According to rev-vdW-DF2, the SiBr2 adsorbate on Mo(110) (remark: this method missed its lab check on binding energies; some starts fell apart, so it may be short-lived) has a G_ads (harmonic), 10 Pa, 200 °C of -1.99 eV, a G_ads (harmonic), 10 Pa, 300 °C of -1.74 eV and a G_ads (harmonic), 10 Pa, 400 °C of -1.49 eV.

At the B2GP-PLYP-D3(BJ)//ωB97X-D3(BJ) level, the gas-phase electron–MoH2 collision process yielding the MoH⁺ fragment ion, a neutral H atom and 2 free electrons (remark: not checked against measurements) shows a thermodynamic energy threshold E_thr at 0 K of 9.90 eV.